Computed values

AuBe$_{4}$Cu$_{8}$AgSi$_{4}$B$_{2}$S$_{20}$ (space group I-4, tetragonal), temperature: 300 | r2SCAN | 4ph scattering rate Γ$_{4ph}$ normalised by the total rate for heat-carrying modes at 300 K (BTE with r2SCAN force constants) 14.6 % | Λ at κ$_{cum}$/κ$_{L}$ = 0.5 (r2SCAN phonon BTE, 300 K) 19.2 nm
SnLa$_{2}$Te$_{7}$ (space group Cmmm, orthorhombic) | phonons alone in PBEsol, at 300 K | electron mean free path λ (300 K) 5.3 nm
Al$_{16}$Ba$_{8}$O$_{31}$ (space group P1, triclinic) | HSE06, with a core hole and no reference | average O 1s binding energy (HSE06, core hole) 529.27 eV
GaSbTe (space group Pnma, orthorhombic) | rev-vdW-DF2 | theoretical density 5.84 g cm⁻³ | energy relative to competing phases 16 meV/atom